Calculated properties

[optB88-vdW//rev-vdW-DF2] elementary step SiHCl2* + * → SiCl2* + H* on Ru(0001) (remark: the same calculation in rev-vdW-DF2 missed its lab check): forward barrier Ea,fwd, referenced to the adsorbed reactant = 0.00 eV
[optB88-vdW//rev-vdW-DF2] the reaction N2* → 2 N* on Mo(110) precovered with 7.1 NH per nm², 1.12 nm² cell (remark: the same calculation in rev-vdW-DF2 missed its lab check on clean surfaces' barriers; the layer has a lower arrangement that the search missed; the layer rearranges into a higher form than its reference, and a lower one may exist; the search may have missed a lower arrangement of the layer): forward barrier Ea,fwd, referenced to the adsorbed reactant = 0.63 eV, activation barrier for the back reaction starting from separately adsorbed products = 2.81 eV, transition-state destabilization relative to the clean surface, both energies referenced to the gas (positive = less stable) = 0.62 eV
[r2SCAN+rVV10//rev-vdW-DF2] AlH(N(CH3)3)* → AlH* + N(CH3)3* on the Ir(111) surface (remark: the same calculation in rev-vdW-DF2 missed its lab check; a bond is so stretched that an adsorbate may be little more than its pieces; the barrier may be far too high, as the path may not begin at the reactant's lowest pose): forward barrier Ea,fwd, referenced to the adsorbed reactant = 1.67 eV
[rev-vdW-DF2] the reaction SiI3N(C(CH3)(NCH3))(CH3)* → SiI2N(C(CH3)(NCH3))(CH3)* + I* on Si-terminated NiSi2(111) (remark: this method missed its lab check; a lower, chelated state may have been missed): forward barrier Ea,fwd, referenced to the adsorbed reactant = 0.00 eV